Calculated properties

Calculations on a lone Mn atom adsorbed on Cu(110) with both in-plane lattice constants expanded by 3% with transition-state theory on r2SCAN+rVV10 (remark: not checked against measurements; the adatom is metastable, as it's lower once it enters or rearranges the surface; the prefactor is assumed, and may be tenfold off) yield an exchange rate per path with a surface atom at 25 °C of 6.4e+07 s⁻¹, an exchange rate per path with a surface atom at 100 °C of 5e+08 s⁻¹, an exchange rate per path with a surface atom at 250 °C of 5.2e+09 s⁻¹ and an exchange rate per path with a surface atom at 400 °C of 1.9e+10 s⁻¹.
With transition-state theory on r2SCAN+rVV10, we obtain for a single Ga adatom on the Au(111) surface (remark: this method missed its lab check on barriers; a lower route may have been missed; the prefactor is assumed, and may be tenfold off) an exchange rate per path with a surface atom at 25 °C of 390000 s⁻¹, an exchange rate per path with a surface atom at 100 °C of 8.5e+06 s⁻¹, an exchange rate per path with a surface atom at 250 °C of 2.8e+08 s⁻¹ and an exchange rate per path with a surface atom at 400 °C of 2e+09 s⁻¹.